DFT results

Task: estimate the r²SCAN+rVV10 result for a B atom (in B2H6; bonded to 4 H) of reacted B2H6 (rearranged) on hydroxyl-covered monoclinic HfO2(-111) with OH densities of 2.3 nm⁻² (terminal) and 2.3 nm⁻² (bridging) (coverage 0.76 per nm²) (remark: other products may be lower).
Answer: minimum B–H bond length 1.19 Å, d_max(B–H) 1.29 Å and height above the topmost non-hydrogen atom of the adsorbate-free surface 1.3 Å

Q: What does r²SCAN+rVV10 give for a B atom (bonded to 3 H, and to 3 Ir of the surface) of intact adsorbed BH3 on Ir(111) surface with a 1/4 ML (2×2) oxygen overlayer in fcc hollow sites (coverage 0.98 per nm²) (remark: at best metastable, as a reacted form is lower)?
A: The minimum B–H bond length is 1.20 Å, the d_max(B–H) is 1.38 Å, the d_min(B_ads–Ir_surf) is 2.06 Å, the maximum B–Ir bond distance to the substrate is 2.24 Å and the height above the topmost non-hydrogen atom of the adsorbate-free surface is 0.5 Å.